Calculated properties

compound & space group & theory & remark & result \\
\hline
Hf2VN4 & P63/mmc & r²SCAN & the magnetic order is undecided & maximum local magnetic moment 0.89 μ_B; net magnetization 0.14 T; absolute DOS spin polarization at EF 90 %; energy by which FM order is favored over the best competing order 1 meV per magnetic atom \\
VRhInO6 & P-1 & r²SCAN & the magnetic order is undecided & maximum local magnetic moment 0.45 μ_B; net magnetization 0.10 T; energy by which FM order is favored over the best competing order 0.0 meV per magnetic atom \\
VGa2CuN4 & P-3m1 & r²SCAN & - & maximum local magnetic moment 0.39 μ_B; net magnetization 0.01 T; absolute DOS spin polarization at EF 77 %; energy by which FM order is favored over the best competing order -6 meV per magnetic atom \\
V3Ti2P5 & P63/mmc & r2SCAN+rVV10 & - & maximum local magnetic moment 1.37 μ_B; net magnetization 0.00 T; absolute DOS spin polarization at EF 0.00 %; energy by which FM order is favored over the best competing order -82 meV per magnetic atom \\